DFT (PBE) run on ScInGeSiO7 [P1] (remark: doubtful: it includes the strain energy of another functional's geometry) finished: E_mix (ref. In2GeSiO7 and Sc2GeSiO7, both Cm) = 1.532 meV atom⁻¹